Computed values

BaCu2Sb2 (P4/nmm), (100) surface, thickness t = 6.9 Å by DFT-LDA => density of states within about 0.2 eV of the Fermi energy 0.466 states/eV per atom
Th2Pd2In (P4/mbm), (100) surface, thickness t = 15.6 Å by HSE03 => density of states within about 0.2 eV of the Fermi energy 0.713 states/eV per atom
Ce2Ru2Al, (010) film, about 10 Å thick by DFT (PBEsol) => density of states within about 0.2 eV of the Fermi energy 2.729 states/eV per atom
Fe5CoNi4 (P4/mmm), (110) surface, thickness t = 7.0 Å by HSE12s => density of states within about 0.2 eV of the Fermi energy 0.206 states/eV per atom, spin polarization P close to the Fermi level 13.45 %, max. atomic spin moment ms 3.501 Bohr magnetons
Ti3Ir (Fm-3m), (110) surface, 8.8 Å film by DFT (r2SCAN) => density of states within about 0.2 eV of the Fermi energy 1.480 states/eV per atom
ScPdAu4, (010)-oriented slab, slab thickness of about 9 Å, indexed in the ordered cell, Au atoms nearest the surface replaced with Ag by DFT (PBEsol) => density of states within about 0.2 eV of the Fermi energy 0.509 states/eV per atom
TaPt2 (I4/mmm), (001) surface, 12.6 Å film by OFR2 => density of states within about 0.2 eV of the Fermi energy 0.558 states/eV per atom
Mg3Rh2Zn4 (C2/m), (100) surface, thickness t = 4.2 Å by HSE12s => density of states within about 0.2 eV of the Fermi energy 0.454 states/eV per atom
V3Mo2Ru (P4/mmm) by optB88-vdW => density of states within about 0.2 eV of the Fermi energy 0.739 states/eV per atom
MoAl (Fd-3m), (001) surface, 4.6 Å film by r2SCAN+SOC => density of states within about 0.2 eV of the Fermi energy 0.924 states/eV per atom
MgNb2Ir2 (P4/mbm) by OFR2 => density of states within about 0.2 eV of the Fermi energy 0.667 states/eV per atom
Ta2NbCo9 (R-3m), (0001) surface, 18.5 Å film by DFT (r2SCAN) => density of states within about 0.2 eV of the Fermi energy 0.482 states/eV per atom, spin polarization P close to the Fermi level -64.16 %, max. atomic spin moment ms 1.412 Bohr magnetons
Y3RhAl3Sn2 (P-62m), (10-10) surface, thickness t = 6.2 Å by DFT (PBEsol) => density of states within about 0.2 eV of the Fermi energy 0.733 states/eV per atom
Au3Sn2Ge2 (C2/m), (110) surface, thickness t = 11.3 Å by r2SCAN+SOC => density of states within about 0.2 eV of the Fermi energy 0.344 states/eV per atom
MnGe2 (I4/mcm), (101) surface, thickness t = 13.2 Å by DFT (r2SCAN) => density of states within about 0.2 eV of the Fermi energy 0.424 states/eV per atom, spin polarization P close to the Fermi level -17.74 %, max. atomic spin moment ms 3.505 Bohr magnetons
TiVRhGa (F-43m), (110) surface, thickness t = 6.5 Å by r2SCAN+D3(BJ)-ATM => density of states within about 0.2 eV of the Fermi energy 0.503 states/eV per atom, spin polarization P close to the Fermi level 41.03 %, max. atomic spin moment ms 2.409 Bohr magnetons
Sc2RuZn4 (P4/nmm), (100) surface, thickness t = 6.7 Å by HISS => density of states within about 0.2 eV of the Fermi energy 0.354 states/eV per atom
Rh5Sn (C2/m), (010) surface, thickness t = 7.8 Å by DFT (PBEsol) => density of states within about 0.2 eV of the Fermi energy 1.655 states/eV per atom
Mg3Au4Zn (P4/mmm), (110) surface, 6.9 Å film by vdW-DF2 => density of states within about 0.2 eV of the Fermi energy 0.283 states/eV per atom
Y5Ir4Ni (P4/mmm), (101) surface, 9.8 Å film by hybrid DFT (HSE06) => density of states within about 0.2 eV of the Fermi energy 0.467 states/eV per atom
VMo2 (I4/mmm), (001) surface, thickness t = 18.4 Å by HISS => density of states within about 0.2 eV of the Fermi energy 0.776 states/eV per atom
Ru2PtNiAl4 (P4mm), (110) surface, thickness t = 4.3 Å by DFT (PBEsol) => density of states within about 0.2 eV of the Fermi energy 0.968 states/eV per atom
Zr6In2N (Fm-3m), (111) surface, thickness t = 15.4 Å by hybrid DFT (HSE06) => density of states within about 0.2 eV of the Fermi energy 0.905 states/eV per atom
SrNiGe3 (I4mm), (100) surface, thickness t = 4.3 Å by DFT (PBEsol) => density of states within about 0.2 eV of the Fermi energy 0.683 states/eV per atom